DFT results

Calculations on Au4Pt2Ba [I4/mmm] with MACE-MPA-0 (machine-learned potential) yield a minimum optical phonon frequency ω_min at the Γ point (imaginary modes negative) of 44.64 cm-1.